Computed values

With r2SCAN, we obtain for a neutral As vacancy (V_As) in AlAsIn₃P₃ [Pmm2] (calculated in a cell of 32 atoms) a net spin magnetic moment per cell of 1 Bohr magnetons and a largest on-site spin moment of 0.065 Bohr magnetons. Calculations on CaZrGe2O7 [C2] with rigid-ion Morse (force field) yield a mean atomic volume of 13.7 Å^3/atom. With HSE06+D3(BJ), we obtain for Au substituting for Sn (Au_Sn) (site 1 of 7) in CdO₈Sn₇ [P4mm] (1 out of 14) (remark: doubtful: the cells may differ in a second way, such as a distortion that only some of them made, so their differences needn't come from the stated change) a substitution energy of 1.49 eV. Calculations on CdCuY [P-62m] with PBEsol yield a mean atomic volume of 20.0 Å^3/atom. With HSE06, we obtain for a (11-20) slab of CuFeSb (≈8 Å thick, Cu → Pd substitution at the outermost Cu sites) (remark: doubtful) a workfunction of 4.56 eV. Calculations on As₂K [C2/m] with r2SCAN yield a mean atomic volume of 29.2 Å^3/atom. Calculations on a neutral H interstitial in MgIrZn2O6 [R3] (40-atom cell) with PBEsol yield an average DOS within approximately ±0.4 eV of the Fermi level of 0.524 states/eV per atom. Calculations on AuNi₄Pt₄Sc₂Zn [Pmm2] with HSE06 yield an average DOS within approximately ±0.4 eV of the Fermi level of 0.407 states/eV per atom. With HSE06, we obtain for a (010) slab of InO₄W [P2₁/c] (7.2-Å-thick slab) a workfunction of 5.30 eV. With PBEsol, we obtain for Hg₂SSe₂Te₂Zn₃ [Cm] a ΔEf of -0.39 eV per atom. With r2SCAN, we obtain for a neutral Ge vacancy in Ba2NiGe [R3m] (28-atom cell, from the pure elements) an E_f of 2.18 eV. With r2SCAN+D4, we obtain for a neutral Ga vacancy (V_Ga) (next to 4 As) in As₃Ga₃InP [Pmm2] (32-atom host supercell, chemical potentials taken from the elemental phases) an E_f of 3.86 eV. With PBEsol, we obtain for the (11-20) surface of RaO [P63/mmc] (7.8 Å film) a CBM depth below vacuum of 0.97 eV. With HSEsol+SOC, we obtain for a (110) slab of CaSe₄Y₂ [Imma] (14.5-Å-thick slab) (remark: doubtful: it includes the strain energy of another functional's geometry) a surface formation energy of 0.45 J m-2. Calculations on a neutral Hf-on-Bi antisite defect (Hf_Bi) in Bi₂Hf₃ZnZr₃ [P31m] (calculated in a cell of 27 atoms) with optB88-vdW yield an average DOS within approximately ±0.4 eV of the Fermi level of 0.776 states/eV per atom. With r2SCAN, we obtain for BiCa₂InN [P4/mmm] an average DOS within approximately ±0.4 eV of the Fermi level of 0.195 states/eV per atom. With r2SCAN, we obtain for a (001) slab of AlP [P4₂/mnm] (3.9-Å-thick slab) a valence band maximum below the vacuum level of 6.18 eV. Calculations on a (001) slab of Pt₁₂W [Im-3] (3.7-Å-thick slab) with BLYP yield a workfunction of 5.02 eV. With HSE06, we obtain for Co8Si3Ge [Pm] a calculated Eg of 0.00 eV. Calculations on Ru substituting for Pd (Ru_Pd) in A15 PdV₃ (1 out of 8) with r2SCAN+SOC yield a substitution energy of -0.84 eV. Calculations on Ru substituting for Hf (12-fold site) in Hf5Te4 [I4/m] (1 in 15) with r2SCAN yield a lattice parameter a of 10.70 angstrom, a lattice constant c of 3.790 angstrom, an average bond length at the dopant site (12 nearest neighbors) of 3.037 angstrom and an atomic volume change ΔΩ/Ω0 of -0.459 %. With r2SCAN, we obtain for I substituting for Br (I_Br) in AsBr₂ClSr₃ [P4/mmm] (1 out of 8) a lattice parameter a of 6.186 angstrom, a lattice constant c of 6.315 angstrom, an average bond length at the dopant site (4 nearest neighbors) of 3.224 angstrom and an atomic volume change ΔΩ/Ω0 of 1.267 %. Calculations on MgHfPd2 [Cmmm] with HSE12 yield a calculated Eg of 0.00 eV. With PBEsol, we obtain for a neutral Al vacancy (V_Al) in AlCaPt₂Sc [I-4m2] (45-atom host supercell, chemical potentials taken from the elemental phases) an E_f of 2.13 eV.